(100)-oriented tetragonal Li2BaGeO4 surface [I-42m, tetragonal], 5.4 Å thick layer | r2SCAN+D3(BJ)-ATM | computed Eg 3.40 eV
(100)-oriented orthorhombic RbAuS2 surface [Cmcm, orthorhombic], 11.4 Å thick layer | HSE | computed Eg 1.58 eV